Calculated properties

Within DFT (PBEsol), InCuS₂ in P3m1, trigonal (on the lattice of YCuS2) is found to have a lowest zone-center optical phonon frequency (negative if imaginary) of 65.34 cm-1. Sb₄O₇ in P1̄, triclinic was studied in MACE-MPA-0+D3(BJ) (machine-learned potential), where its lowest zone-center optical phonon frequency (negative if imaginary) equals 52.26 cm-1. MgWS4 in P2/c (-4.5% biaxial strain in the (100) plane, other dimensions held) was studied in PET-MAD-S 1.6 (machine-learned potential), where its lowest zone-center optical phonon frequency (negative if imaginary) equals 55.54 cm-1. MgZrIrCo in F4̄3m, cubic was studied in PET-OMat-S (machine-learned potential), where its lowest zone-center optical phonon frequency (negative if imaginary) equals 159.9 cm-1. L12 FePt3 in Pm-3m (-1.6% biaxial strain in the (001) plane) was studied in r2SCAN meta-GGA (remark: not the ground state), where its lowest zone-center optical phonon frequency (negative if imaginary) equals 99.56 cm-1. β-zirconium nitride bromide was studied in DFT-LDA, where its lowest zone-center optical phonon frequency (negative if imaginary) equals 87.31 cm-1. zirconium disulfide in Pbca, orthorhombic was studied in PET-MAD-S 1.6 (machine-learned potential), where its lowest zone-center optical phonon frequency (negative if imaginary) equals 65.05 cm-1. Within PET-OMat-S (machine-learned potential), titanium monoselenide in P6̄m2, hexagonal is found to have a lowest zone-center optical phonon frequency (negative if imaginary) of 264.3 cm-1. ordered Cs₀.₅Li₀.₅AuF₄ in Imm2, orthorhombic was studied in r2SCAN meta-GGA, where its lowest zone-center optical phonon frequency (negative if imaginary) equals -211.3 cm-1, its relative permittivity εr (electronic contribution, averaged over directions) equals 2.356 and its n_avg (long-wavelength limit, mean over directions) equals 1.535. Within PET-OMAD-S (machine-learned potential), BaMgAg₂V₂O₈ in P3̄, trigonal (+2.25% uniaxial strain along [1-100], other dimensions held) is found to have a lowest zone-center optical phonon frequency (negative if imaginary) of 13.88 cm-1. LuBiO₄ in C2/c, monoclinic was studied in SevenNet-l3i5 (machine-learned potential), where its lowest zone-center optical phonon frequency (negative if imaginary) equals 80.09 cm-1. CaHN in Pnma, orthorhombic was studied in r²SCAN+D4, where its lowest zone-center optical phonon frequency (negative if imaginary) equals 140.7 cm-1, its relative permittivity εr (electronic contribution, averaged over directions) equals 4.359 and its n_avg (long-wavelength limit, mean over directions) equals 2.088. Within SevenNet-l3i5 (machine-learned potential), FeRh2In in P4/mmm (at 6 GPa) (remark: doubtful: it relaxed to a cell whose proportions differ from the given one's by over 8%) is found to have a lowest zone-center optical phonon frequency (negative if imaginary) of 60.21 cm-1. BeCu2GeTe4 in I-42m (on the lattice of BeCu2SiTe4) was studied in DFT (PBEsol), where its lowest zone-center optical phonon frequency (negative if imaginary) equals 56.02 cm-1. nickel diselenide in P3̄m1, trigonal was studied in rVV10, where its lowest zone-center optical phonon frequency (negative if imaginary) equals 114.8 cm-1. Within DFT (PBEsol), Ca₂RhPt₃ in R3̄m, rhombohedral (+6.75% shear strain between [1-100] and [0001]) is found to have a lowest zone-center optical phonon frequency (negative if imaginary) of 75.21 cm-1. Within r2SCAN meta-GGA, tilasite (CaMgAsO₄F) (at 8 GPa) is found to have a lowest zone-center optical phonon frequency (negative if imaginary) of 58.30 cm-1, a relative permittivity εr (electronic contribution, averaged over directions) of 2.873 and a n_avg (long-wavelength limit, mean over directions) of 1.695. As measured, CaMgAsO4F (tilasite, C2/c) at ambient pressure has a refractive index of 1.66 (single crystal, at 589 nm, single listed index). ordered ZnS₀.₈Te₀.₂ in P3m1, trigonal (-1% uniaxial strain along [1-100]) was studied in HSE06 hybrid DFT, where its lowest zone-center optical phonon frequency (negative if imaginary) equals 23.34 cm-1. Within DFT-LDA, aluminum vanadate in F4̄3m, cubic (+1% biaxial strain in the (001) plane) is found to have a lowest zone-center optical phonon frequency (negative if imaginary) of -35.11 cm-1. beta-manganese monoboride (+1% biaxial strain in the (100) plane) was studied in DFT (PBEsol), where its lowest zone-center optical phonon frequency (negative if imaginary) equals 238.6 cm-1. RbGeSbBr₆ in P312, trigonal was studied in r2SCAN meta-GGA, where its lowest zone-center optical phonon frequency (negative if imaginary) equals -62.54 cm-1, its relative permittivity εr (electronic contribution, averaged over directions) equals 3.801 and its n_avg (long-wavelength limit, mean over directions) equals 1.950. ordered LaW₂Si₀.₅Ge₁.₅C in I4mm, tetragonal (-1.6% uniaxial strain along [110]) was studied in PET-MAD-S 1.6 (machine-learned potential), where its lowest zone-center optical phonon frequency (negative if imaginary) equals 88.51 cm-1. Within SevenNet-l3i5 (machine-learned potential), VFe4AlSi2 in R-3m (-1.5% biaxial strain in the (10-10) plane) is found to have a lowest zone-center optical phonon frequency (negative if imaginary) of 130.8 cm-1. MgScZnGa in Pmmm, orthorhombic was studied in DFT (PBEsol), where its lowest zone-center optical phonon frequency (negative if imaginary) equals 78.21 cm-1. TiPdGe in P6̄m2, hexagonal was studied in SevenNet-l3i5 (machine-learned potential), where its lowest zone-center optical phonon frequency (negative if imaginary) equals 97.71 cm-1. Within PET-MAD-S 1.6+D3(BJ) (machine-learned potential), Al₃B₂As₅ in Imm2, orthorhombic (+3% biaxial strain in the (100) plane) is found to have a lowest zone-center optical phonon frequency (negative if imaginary) of 86.72 cm-1. Within HSE06 hybrid DFT, BaSF in C2/m, monoclinic is found to have a lowest zone-center optical phonon frequency (negative if imaginary) of 71.66 cm-1. Within r2SCAN meta-GGA, La₂NiZn in Amm2, orthorhombic is found to have a lowest zone-center optical phonon frequency (negative if imaginary) of 50.32 cm-1. Within r2SCAN meta-GGA, ordered CuGaS₀.₅Te₁.₅ in C2, monoclinic (+1% biaxial strain in the (001) plane) is found to have a lowest zone-center optical phonon frequency (negative if imaginary) of 63.87 cm-1. Within DFT (PBEsol), LiCu₂BiS₄ in I4̄2m, tetragonal is found to have a lowest zone-center optical phonon frequency (negative if imaginary) of 66.90 cm-1. Within HISS+SOC, LiSrAs in P4/nmm is found to have a lowest zone-center optical phonon frequency (negative if imaginary) of 92.79 cm-1. TaRh2Ni in P4/mmm was studied in DFT-LDA, where its lowest zone-center optical phonon frequency (negative if imaginary) equals 129.9 cm-1.